First-principles data

InGaZnO4 (amorphous, low density, 5.53 g/cm³), In atom (neighbours O at 2.03, 2.08, 2.18 and 2.23 Å; H at 1.94 Å; nearest metal In at 3.06 Å; 1.94 Å from the defect) at an O vacancy holding one H (charge +1; as H on metal; the missing O was bonded to 4 In; nearest metals In at 2.2 Å, In at 2.3 Å, In at 2.5 Å, In at 2.5 Å and Ga at 3.5 Å) by LAK ΔSCF on r²SCAN geometries (remark: not checked against measurements; a learned potential made the glass; without the cell's charged background, about 0.2 eV higher per unit of positive charge) → In 3d BE shift vs. mean In BE of the defect-free film 0.47 eV